compound & case & functional & remark & result \\
\hline
aqueous reaction with reactants NH$_2$OH and SiH(OH)$_2$(GeH$_3$) and products SiH(OH)$_2$(ONH$_2$) and GeH$_4$ & 1 M undissociated species in pure water, implicit solvent only & r2SCAN-D4/SMD//B3LYP-D4 & checked against only a few measurements & reaction Gibbs energy Δ$_r$G at 25 °C -97.4 kJ/mol \\
aqueous reaction with reactants HCl and GeF$_3$(NH$_2$) and products NH$_3$ and GeF$_3$Cl & 1 M undissociated species in pure water, implicit solvent only & r2SCAN-D4/SMD//B3LYP-D4 & checked against only a few measurements & reaction Gibbs energy Δ$_r$G at 25 °C -16.0 kJ/mol \\
aqueous reaction with reactants H$_2$O$_2$ and Cd(OH)(SeH)(H$_2$O)$_2$ and products H$_2$O and Cd(OH)(OSeH)(H$_2$O)$_2$ & 1 M undissociated species in pure water, implicit solvent only & LC-ωPBE-D3(BJ)/SMD//B3LYP-D4 & checked against only a few measurements & reaction Gibbs energy Δ$_r$G at 25 °C -124.3 kJ/mol \\
conversion of HCl + Sn(OH)$_3$(OSnF(OH)$_2$) to SnFCl(OH)$_2$ + Sn(OH)$_4$ in water & 1 M undissociated species in pure water, implicit solvent only & ωB97M-V/C-PCM//B3LYP-D4 & checked against only a few measurements & reaction Gibbs energy Δ$_r$G at 25 °C -54.0 kJ/mol \\
H$_2$O + Sc(OH)$_2$(OScCl$_2$(H$_2$O))(H$_2$O) → ScCl$_2$(OH)(H$_2$O) + Sc(OH)$_3$(H$_2$O) in aqueous solution & 1 M undissociated species in pure water, implicit solvent only & LC-ωPBE-D3(BJ)/SMD//B3LYP-D4 & checked against only a few measurements & reaction Gibbs energy Δ$_r$G at 25 °C 38.9 kJ/mol \\
aqueous reaction with reactants SiHF$_3$ and S(O)$_2$(OH)(OOH) and products H$_2$SO$_4$ and SiF$_3$(OH) & 1 M undissociated species in pure water, implicit solvent only & LC-ωPBE-D3(BJ)/SMD//B3LYP-D4 & checked against only a few measurements & reaction Gibbs energy Δ$_r$G at 25 °C -468.6 kJ/mol \\
aqueous reaction H2O + Si(OH)3(Si(OH)3) → SiH(OH)3 + Si(OH)4 & 1 M undissociated species in pure water, implicit solvent only & ωB97M-V/SMD//B3LYP-D4 & checked against only a few measurements & reaction Gibbs energy Δ$_r$G at 25 °C -143.4 kJ/mol; electronic reaction energy -127.5 kJ/mol \\
aqueous reaction H15FSi10 (SMILES F[Si]12[SiH2][SiH]3[SiH2][SiH]([SiH2][SiH]([SiH2]3)[SiH2]1)[SiH2]2) + NH2OH → H18FNOSi10 (SMILES NO[Si]1(F)[SiH2][SiH]2[SiH2][SiH]([SiH3])[SiH2][SiH]([SiH2]2)[SiH2]1) & 1 M undissociated species in pure water, implicit solvent only & r2SCAN-D4/SMD//B3LYP-D4 & checked against only a few measurements & reaction Gibbs energy Δ$_r$G at 25 °C -45.5 kJ/mol \\
aqueous reaction with reactants NH$_2$OH and Ge(OH)(SiH$_3$)$_3$ and products Ge(OH)(ONH$_2$)(SiH$_3$)$_2$ and SiH$_4$ & 1 M undissociated species in pure water, implicit solvent only & PBE0-D3(BJ)/SMD//B3LYP-D4 & checked against only a few measurements & reaction Gibbs energy Δ$_r$G at 25 °C -2.0 kJ/mol \\
aqueous reaction step CH$_3$C(O)OOH + Si(OH)$_3$(Si(GeH$_3$)$_3$) → CH$_3$COOH + Si(OH)$_3$(OSi(GeH$_3$)$_3$) & 1 M undissociated species in pure water, implicit solvent only & PBE0-D3(BJ)/SMD//B3LYP-D4 & checked against only a few measurements & reaction Gibbs energy Δ$_r$G at 25 °C -490.7 kJ/mol \\
aqueous reaction with reactants Br$_2$ and Cd(OH)(TeH)(H$_2$O)$_2$ and products TeHBr and CdBr(OH)(H$_2$O)$_2$ & 1 M undissociated species in pure water, implicit solvent only & PBE0-D3(BJ)/SMD//B3LYP-D4 & checked against only a few measurements & reaction Gibbs energy Δ$_r$G at 25 °C -147.1 kJ/mol \\
the aqueous reaction Si(OH)(NH2)3 + H2O2 → NH3 + Si(OH)(NH2)2(OOH) & undissociated molecules at 1 mol/L in pure water, no explicit solvent & ωB97M-V/C-PCM//B3LYP-D4 & checked against only a few measurements & reaction Gibbs energy Δ$_r$G at 25 °C -36.9 kJ/mol \\
aqueous reaction H2O + H16GeO2Si9 (SMILES [OH][Ge]1([OH])[SiH]2[SiH2][SiH]3[SiH2][SiH]([SiH2]2)[SiH2][SiH]1[SiH2]3) → H18GeO3Si9 (SMILES [OH][Ge]([OH])([OH])[SiH]1[SiH2][SiH]2[SiH2][SiH2][SiH2][SiH]([SiH2]2)[SiH2]1) & 1 M undissociated species in pure water, implicit solvent only & ωB97M-V/C-PCM//B3LYP-D4 & checked against only a few measurements & reaction Gibbs energy Δ$_r$G at 25 °C 2.7 kJ/mol \\
aqueous reaction with reactants HOCl and SiH(OH)$_2$(SiH$_3$) and products HCl and SiH(OH)$_2$(OSiH$_3$) & 1 M undissociated species in pure water, implicit solvent only & r2SCAN-D4/SMD//B3LYP-D4 & checked against only a few measurements & reaction Gibbs energy Δ$_r$G at 25 °C -457.6 kJ/mol \\
aqueous reaction with reactants H$_2$O$_2$ and GeF$_2$(OH)(OSiH$_3$) and products GeF$_2$(OH)(OOH) and SiH$_3$(OH) & 1 M undissociated species in pure water, implicit solvent only & ωB97M-V/SMD//B3LYP-D4 & checked against only a few measurements & reaction Gibbs energy Δ$_r$G at 25 °C 25.7 kJ/mol; electronic reaction energy 27.5 kJ/mol \\
aqueous reaction with reactants H$_2$O and Al(OH)$_2$(AsH$_2$)(H$_2$O) and products AsH$_3$ and Al(OH)$_3$(H$_2$O) & 1 M undissociated species in pure water, implicit solvent only & r2SCAN-D4/SMD//B3LYP-D4 & checked against only a few measurements & reaction Gibbs energy Δ$_r$G at 25 °C -85.3 kJ/mol \\
conversion of H$_2$O$_2$ + Ti(NH$_2$)$_3$(NHTi(NH$_2$)$_3$) to Ti(NH$_2$)$_4$ + Ti(NH$_2$)$_3$(OOH) in water & 1 M undissociated species in pure water, implicit solvent only & ωB97M-V/SMD//B3LYP-D4 & checked against only a few measurements & reaction Gibbs energy Δ$_r$G at 25 °C -51.8 kJ/mol; electronic reaction energy -39.1 kJ/mol \\
conversion of H$_2$O + SnF$_3$(OSi(OH)$_3$) to Si(OH)$_4$ + SnF$_3$(OH) in water & 1 M undissociated species in pure water, implicit solvent only & ωB97M-V/C-PCM//B3LYP-D4 & checked against only a few measurements & reaction Gibbs energy Δ$_r$G at 25 °C -7.7 kJ/mol \\
conversion of HCl + Sn(OH)(CH$_3$)$_2$(OSn(OH)$_2$(CH$_3$)) to SnCl(OH)(CH$_3$)$_2$ + Sn(OH)$_3$(CH$_3$) in water & 1 M undissociated species in pure water, implicit solvent only & DLPNO-CCSD(T)/CBS//B3LYP-D4 plus ωB97M-V/SMD solvation & checked against only a few measurements & reaction Gibbs energy Δ$_r$G at 25 °C -72.9 kJ/mol \\
aqueous reaction H2O + H16Ge10 (SMILES [GeH2]1[GeH]2[GeH2][GeH]3[GeH2][GeH]1[GeH2][GeH]([GeH2]2)[GeH2]3) → H18Ge10O (SMILES [OH][GeH2][GeH]1[GeH2][GeH]2[GeH2][GeH2][GeH2][GeH]([GeH2]1)[GeH2]2) & 1 M undissociated species in pure water, implicit solvent only & r2SCAN-D4/SMD//B3LYP-D4 & checked against only a few measurements & reaction Gibbs energy Δ$_r$G at 25 °C 50.4 kJ/mol \\
aqueous reaction with reactants H$_2$O$_2$ and Si(OSiH$_3$)$_3$(NHSiH$_3$) and products SiH$_3$(NH$_2$) and Si(OOH)(OSiH$_3$)$_3$ & 1 M undissociated species in pure water, implicit solvent only & ωB97M-V/C-PCM//B3LYP-D4 & checked against only a few measurements & reaction Gibbs energy Δ$_r$G at 25 °C -15.0 kJ/mol \\
aqueous reaction with reactants H$_2$O and Si(SiH$_3$)$_3$(NHSiH$_3$) and products SiH$_3$(NH$_2$) and Si(OH)(SiH$_3$)$_3$ & 1 M undissociated species in pure water, implicit solvent only & ωB97M-V/SMD//B3LYP-D4 & checked against only a few measurements & reaction Gibbs energy Δ$_r$G at 25 °C -26.6 kJ/mol; electronic reaction energy -10.0 kJ/mol \\
aqueous reaction CH3C(O)OOH + H16Ge10O2 (SMILES [OH][Ge]1([OH])[GeH]2[GeH2][GeH]3[GeH2][GeH]([GeH2]2)[GeH2][GeH]1[GeH2]3) → CH3COOH + H16Ge10O3 (SMILES [OH][Ge]1([OH])[O][GeH]2[GeH2][GeH]3[GeH2][GeH]([GeH2]2)[GeH2][GeH]1[GeH2]3) & 1 M undissociated species in pure water, implicit solvent only & PBE0-D3(BJ)/SMD//B3LYP-D4 & checked against only a few measurements & reaction Gibbs energy Δ$_r$G at 25 °C -346.5 kJ/mol \\
the aqueous reaction H2O + Ti(OH)3(OSiF3) → SiF3(OH) + Ti(OH)4 & undissociated molecules at 1 mol/L in pure water, no explicit solvent & r2SCAN-D4/SMD//B3LYP-D4 & checked against only a few measurements & reaction Gibbs energy Δ$_r$G at 25 °C 14.9 kJ/mol \\